When the (110) surface of YScInN3 [I4mm] (4.7 Å film) is calculated with SevenNet-l3i5 (machine-learned potential), the γ_surf is 0.7 J/m2.
We ran PW91 on a (001) film of Co (about 12 Å thick, with Ni for the outermost Co) and found that its electron work function is 4.8 eV.
We ran DFT-r2SCAN on the neutral Va_Mg defect in α-magnesium hydride (48-atom supercell) and found that its average outward displacement of the defect's nearest neighbors is 0.054 Å and its largest host-atom relaxation distance is 0.109 Å.
We ran DFT-PBE on the Ge_Al defect in rhombohedral scandium aluminum arsenide (ScAlAs2) [#166] (1/7 substitution) and found that its lattice constant a is 3.816 Å, its c-axis lattice parameter is 18.97 Å, its doped-site bond distance d_avg, averaged over the 6 nearest neighbours is 2.746 Å and its relative change in volume per atom is 1.251 %.